| Compound | Space group | Method | Valence spin splitting [meV] | Valence spin splitting coefficient α [eV Å] | Conduction spin splitting [meV] | Conduction spin splitting coefficient α [eV Å] |
|---|---|---|---|---|---|---|
| Mg2ZnAsN | P4/mmm | r2SCAN with spin–orbit coupling | 0.00 | 0.00 | 0.00 | 0.00 |
| Br4 Cs1 K1 Pb1 | I4mm, No. 107 | r2SCAN with spin–orbit coupling | 15 | 0.49 | 30 | 0.95 |